With SOGGA, we obtain for cubic ordered Rb0.5K0.5F (space group Fm-3m, no. 225) a frequency of the lowest Γ-point optical mode (negative values denote imaginary frequencies) of 126.1 cm⁻¹.
With r2SCAN, we obtain for L10 MnPd (space group P4/mmm) (remark: not the ground state) a frequency of the lowest Γ-point optical mode (negative values denote imaginary frequencies) of 195.8 cm⁻¹.